Simulation summary

r2SCAN+rVV10 predicts that orthorhombic RuWO₄N [Pccn, #56] has a ρ_calc of 7.94 g/cc and a cohesive energy per atom of 6.09 eV atom⁻¹.